When a rhombohedral CdCl2(0001)/antifluorite Na2Te(111) junction is calculated with r2SCAN+rVV10 with HSE06 band edges, the band offset VBM(film) − VBM(substrate) is -4.38 eV and the band offset CBM(film) − CBM(substrate) is -2.24 eV.
We ran r2SCAN+rVV10 with HSE06 band edges on a trigonal SnS2(0001)/cubic MgSe2(110) junction and found that its band offset VBM(film) − VBM(substrate) is -1.18 eV and its band offset CBM(film) − CBM(substrate) is -1.56 eV.
When Fm-3m NiO(100) on C2/m Al2O3(100) is calculated with r2SCAN+rVV10 with HSE06 band edges, the band offset VBM(film) − VBM(substrate) is 1.45 eV and the band offset CBM(film) − CBM(substrate) is -0.558 eV.
We ran r2SCAN+rVV10 with HSE06 band edges on a tetragonal LaOCl(001)/orthorhombic MgB7(010) junction and found that its band offset VBM(film) − VBM(substrate) is -3.43 eV and its band offset CBM(film) − CBM(substrate) is 0.0148 eV.
When P212121 GeF2(101) on R-3c Al2O3(01-12) is calculated with r2SCAN+rVV10 with HSE06 band edges, the band offset VBM(film) − VBM(substrate) is 0.349 eV and the band offset CBM(film) − CBM(substrate) is -2.71 eV.
When a rock-salt MgO(100)/orthorhombic Ba3P4(110) junction is calculated with r2SCAN+rVV10 with HSE06 band edges, the band offset VBM(film) − VBM(substrate) is -2.92 eV and the band offset CBM(film) − CBM(substrate) is 2.70 eV.
When a cubic ZnS(111)A/hexagonal Si3N4(0001) junction is calculated with r2SCAN+rVV10 with HSE06 band edges, the band offset VBM(film) − VBM(substrate) is -1.06 eV and the band offset CBM(film) − CBM(substrate) is -3.45 eV.
When a cubic SrCl2(111)/λ-LaBO3(100) junction is calculated with r2SCAN+rVV10 with HSE06 band edges, the band offset VBM(film) − VBM(substrate) is 1.04 eV and the band offset CBM(film) − CBM(substrate) is 0.951 eV.
When Fm-3m KF(100) on I4/mmm Sr2TiO4(001) is calculated with r2SCAN+rVV10 with HSE06 band edges, the band offset VBM(film) − VBM(substrate) is -4.01 eV and the band offset CBM(film) − CBM(substrate) is 0.855 eV.
When a cubic LiCl(100)/cation-ordered rock-salt Li3NbO4(100) junction is calculated with r2SCAN+rVV10 with HSE06 band edges, the band offset VBM(film) − VBM(substrate) is -0.0960 eV and the band offset CBM(film) − CBM(substrate) is 2.31 eV.
We ran r2SCAN+rVV10 with HSE06 band edges on a cubic ErNiSb(110)/tetragonal SnO2(110) junction (remark: 4f levels left out) and found that its band offset VBM(film) − VBM(substrate) is 3.33 eV and its band offset CBM(film) − CBM(substrate) is 0.872 eV.
We ran r2SCAN+rVV10 with HSE06 band edges on Fm-3m KCl(100) on Pmn21 AgCu2PS4(010) and found that its band offset VBM(film) − VBM(substrate) is -1.92 eV and its band offset CBM(film) − CBM(substrate) is 2.18 eV.
When a tetragonal PrSF(001)/cubic Si(110) junction, coincidence cell 2 is calculated with r2SCAN+rVV10 with HSE06 band edges (remark: 4f levels left out), the band offset VBM(film) − VBM(substrate) is -2.09 eV and the band offset CBM(film) − CBM(substrate) is -1.13 eV.
We ran r2SCAN+rVV10 with HSE06 band edges on an orthorhombic InGaN2(100) [wurtzite (11-20)]/monoclinic AlNbO4(001) junction and found that its band offset VBM(film) − VBM(substrate) is 2.21 eV and its band offset CBM(film) − CBM(substrate) is -1.31 eV.
When a cubic NaCl(100)/cubic PbTiO3(100) junction, coincidence cell 2 is calculated with r2SCAN+rVV10 with HSE06 band edges, the band offset VBM(film) − VBM(substrate) is -1.22 eV and the band offset CBM(film) − CBM(substrate) is 2.75 eV.
When F-43m BeSe(110) on F-43m GaN(110) is calculated with r2SCAN+rVV10 with HSE06 band edges, the band offset VBM(film) − VBM(substrate) is 0.454 eV and the band offset CBM(film) − CBM(substrate) is 0.786 eV.
We ran r2SCAN+rVV10 with HSE06 band edges on a zircon-type TaBO4(110)/TiO2(101) [P42/mnm] junction and found that its band offset VBM(film) − VBM(substrate) is -0.419 eV and its band offset CBM(film) − CBM(substrate) is 1.50 eV.
When a trigonal MgBr2(0001)/trigonal Er2O2Se(0001) junction is calculated with r2SCAN+rVV10 with HSE06 band edges (remark: 4f levels left out), the band offset VBM(film) − VBM(substrate) is -3.70 eV and the band offset CBM(film) − CBM(substrate) is -1.21 eV.
We ran r2SCAN+rVV10 with HSE06 band edges on an orthorhombic PbO(100)/monoclinic Nb2O5(100) junction and found that its band offset VBM(film) − VBM(substrate) is 3.34 eV and its band offset CBM(film) − CBM(substrate) is 2.13 eV.
We ran r2SCAN+rVV10 with HSE06 band edges on Fm-3m NaBr(100) on I-4 InPS4(100) and found that its band offset VBM(film) − VBM(substrate) is 0.467 eV and its band offset CBM(film) − CBM(substrate) is 2.34 eV.
We ran r2SCAN+rVV10 with HSE06 band edges on a rock-salt MgO(100)/PbFCl-type LaSF(001) junction and found that its band offset VBM(film) − VBM(substrate) is 0.790 eV and its band offset CBM(film) − CBM(substrate) is 5.13 eV.
We ran r2SCAN+rVV10 with HSE06 band edges on a cubic SrS(100)/cubic TiNiSn(110) junction, coincidence cell 2 and found that its band offset VBM(film) − VBM(substrate) is -2.41 eV and its band offset CBM(film) − CBM(substrate) is 0.413 eV.
When a cubic SrS(100)/cubic PbSe(100) junction is calculated with r2SCAN+rVV10 with HSE06 band edges, the band offset VBM(film) − VBM(substrate) is -1.78 eV and the band offset CBM(film) − CBM(substrate) is 1.33 eV.
We ran r2SCAN+rVV10 with HSE06 band edges on a rock-salt LiF(100)/orthorhombic Bi2GeO5(100) junction, coincidence cell 2 and found that its band offset VBM(film) − VBM(substrate) is -1.87 eV and its band offset CBM(film) − CBM(substrate) is 6.45 eV.